Computed values

Within r2SCAN+rVV10+SOC, orthorhombic AuLa4PbPt2 (Pmm2, No. 25) (remark: doubtful: it includes the strain energy of another functional's geometry) is found to have an E_mix (ref. La4Au3Pb and La4Pt3Pb, both Pmm2) of 6.680 meV per atom.